DFT results

[r2SCAN] tetragonal Sc4Ga2O (scandium gallium oxide) [I4/mmm, no. 139], (100) face, t_film = 8.4 Å: density of states within about 0.2 eV of the Fermi level = 0.696 states/eV per atom
[PBEsol] hexagonal Fe6SiGe2 [P-62m, no. 189], (10-10) face, t_film = 5.6 Å: density of states within about 0.2 eV of the Fermi level = 0.902 states/eV per atom, spin polarisation near the Fermi level = -58.93 %, largest spin moment on one atom = 2.502 μB
[EV93] Ru3PtGeSi3, film with its surfaces parallel to the (110) planes, ~11 Å thick: density of states within about 0.2 eV of the Fermi level = 0.334 states/eV per atom
[SOGGA] ScAu2AgGa2 [P-3m1]: density of states within about 0.2 eV of the Fermi level = 0.484 states/eV per atom
[HISS] CoNi3Cu2 [P3m1], (11-20) surface, 6.2 Å film: density of states within about 0.2 eV of the Fermi level = 0.218 states/eV per atom, spin polarisation near the Fermi level = -5.34 %, largest spin moment on one atom = 2.353 μB
[SOGGA] Hf3TiAs4 [P3m1], (11-20) surface, 7.4 Å film: density of states within about 0.2 eV of the Fermi level = 0.622 states/eV per atom
[HISS] tetragonal Cu2NiAsS4 [I-42m, no. 121], (100) face, t_film = 13.0 Å: density of states within about 0.2 eV of the Fermi level = 0.135 states/eV per atom
[HSE06] TaAlN2 [P3m1]: density of states within about 0.2 eV of the Fermi level = 0.390 states/eV per atom, mean Fermi velocity = 3.505 10⁵ m/s
[PBEsol] orthorhombic Ti3PN [Cmcm, no. 63], (110) face, t_film = 9.1 Å: density of states within about 0.2 eV of the Fermi level = 0.761 states/eV per atom
[r²SCAN+SOC] WC-type RuB, (11-20) face, t_film = 8.5 Å: density of states within about 0.2 eV of the Fermi level = 0.416 states/eV per atom
[vdW-DF] Co4NiCu [P3m1], (11-20) surface, 6.1 Å film: density of states within about 0.2 eV of the Fermi level = 1.088 states/eV per atom, spin polarisation near the Fermi level = -77.24 %, largest spin moment on one atom = 1.909 μB
[PBEsol] Y4CuIn [P21/m], (010) surface, 10.4 Å film: density of states within about 0.2 eV of the Fermi level = 1.268 states/eV per atom
[WC] tetragonal W-Cr compound WCr8 [I4/mmm, no. 139]: density of states within about 0.2 eV of the Fermi level = 0.650 states/eV per atom
[SOGGA] Ti5ZnSb2 [I4/mcm], (100) surface, 10.4 Å film: density of states within about 0.2 eV of the Fermi level = 1.188 states/eV per atom
[HISS] tetragonal Nb-Sn compound Nb4Sn3 [I4/mmm, no. 139]: density of states within about 0.2 eV of the Fermi level = 0.422 states/eV per atom
[r²SCAN+SOC] tetragonal Sr-Au-Zn-Sn compound SrAu2ZnSn [I-4m2, no. 119]: density of states within about 0.2 eV of the Fermi level = 0.476 states/eV per atom
[r2SCAN] cubic V4SbSe8 [F-43m, no. 216], (001) face, t_film = 15.3 Å: density of states within about 0.2 eV of the Fermi level = 0.384 states/eV per atom, spin polarisation near the Fermi level = 70.11 %, largest spin moment on one atom = 2.058 μB
[PBEsol] tetragonal Ni-Au-In compound Ni2AuIn2 [P4/mbm, no. 127], (100) face, t_film = 3.4 Å: density of states within about 0.2 eV of the Fermi level = 0.818 states/eV per atom
[PBEsol] orthorhombic Pt2PdB (platinum palladium boride) [Cmcm, no. 63], (100) face, t_film = 8.4 Å: density of states within about 0.2 eV of the Fermi level = 0.569 states/eV per atom
[r2SCAN] Mn3Al2B2 [Cmmm]: density of states within about 0.2 eV of the Fermi level = 0.504 states/eV per atom, spin polarisation near the Fermi level = -22.96 %, largest spin moment on one atom = 3.256 μB
[r2SCAN] monoclinic Y2Zr2N3 (yttrium zirconium nitride) [C2/m, no. 12], (001) face, t_film = 16.6 Å: density of states within about 0.2 eV of the Fermi level = 0.509 states/eV per atom
[TM] tetragonal Ba-Ag-Zn compound BaAg2Zn2 [I4/mmm, no. 139], (100) face, t_film = 4.7 Å (remark: doubtful): density of states within about 0.2 eV of the Fermi level = 0.512 states/eV per atom
[PBEsol] hexagonal Mg2RhSi (magnesium rhodium silicide) [P63/mmc, no. 194]: density of states within about 0.2 eV of the Fermi level = 0.226 states/eV per atom, shear modulus (Hill average) = 67.59 GPa, Young's modulus (Hill average) = 165.8 GPa, elastic constant C11 = 236.6 GPa, elastic constant C12 = 98.40 GPa, elastic constant C13 = 43.83 GPa
[SCAN+rVV10] Ir4Co [I4/m]: density of states within about 0.2 eV of the Fermi level = 0.820 states/eV per atom, spin polarisation near the Fermi level = -13.23 %, largest spin moment on one atom = 1.924 μB